formula; case; theory; remark; harmonic freq. (intensity-weighted avg.) [1/cm]; harmonic vibrational frequency upon H-to-D isotopic substitution [1/cm]
β-Si3N4(0001) surface terminated with 6.0 NH2 and 6.0 NH per nm²; "band of the bend of NH bonded to two Si (mixed with the wag of NH2 bonded to Si; the lower in wavenumber of 2 such; 9 modes per cell), 1.5 nm² cell"; r2SCAN+rVV10; such values missed their lab check in r2SCAN+rVV10; 779; 570